Compound; Space group; System; Theory; Remark; Result
WIrCo2; Cmcm; -; GGA-PBEsol; -; V/N 12.3 A^3/atom
SrHOI; Pnma; (010) surface, 10.5 Å film; vdW-DF-cx; doubtful: it includes the strain energy of another functional's geometry; γ_surf 0.64 J/m²